DFT results

Formula  Symmetry  Case  Method  Density of states within about 0.4 eV of the Fermi level [states/eV per atom]
HfNb4C3  P63/mmc  Zr substituting for Hf, 16.7% Zr  r2SCAN+D3(BJ)-ATM  0.526
TiHf5N5  C2/m  Vac_N^{0} (site 1 of 3), 33-atom cell  DFT-PBEsol  0.408
Ni3Ta2Ge  P63/mmc  -  DFT-PBEsol  1.206
Ga3CuBa2Ge4  C222  Si_Ga (4-fold site), 1 in 9  DFT-r2SCAN  0.294